First-principles data

## In2GaP3 (I-4m2), biaxial ε_∥ = -1.5%, (001) plane
PET-OMAD-S (machine-learned potential) results
strain energy per atom: 3.241 meV per atom
direction-averaged in-plane stress σ_ip (positive for tension): -1.473 GPa